DFT results

Crystal & Symmetry & Case & Theory & Remark & Phonon frequency (below which 50% of the heat is carried) [THz] & Phonon mean free path (below which 50% of the heat is carried) [nm] \\
\hline
4H-SiC & P6₃mc, no. 186 & Li interstitial (Liᵢ), 4H structure, charge state +1, defect density 1e20 cm^-3, 300 K, BTE-RTA, electron-phonon scattering not included & r2SCAN + T-matrix and Boltzmann transport & this method missed its lab check on dopants that give free carriers; the defect's scattering is probably a little low & 4.3 & 980 \\